Calculated properties

When an O atom (bonded to 2 In, 1 Ga and 1 Zn; to 1 In and 2 Ga without the defect; 2.39 Å from the defect) at an O vacancy holding one H (charge -1; as H on metal; the missing O was bonded to 1 In and 2 Ga; nearest metals Ga at 1.5 Å, Zn at 1.6 Å, Zn at 2.3 Å, Ga at 2.5 Å and Ga at 3.0 Å) in amorphous-phase InGaZnO₄ is calculated with r2SCAN meta-GGA (remark: not checked against measurements; a learned potential made the glass; metals trap two of the electrons, and in HSE06 such forms are almost never as stable as charge +1; without the cell's charged background, about 0.2 eV higher per unit of positive charge; with the core hole its sign may differ), the O 1s BE shift (initial state only) vs. mean O BE of the defect-free film is -0.17 eV and the ΔE_B(O 1s, initial state) with respect to the same site in the defect-free cell is -0.09 eV.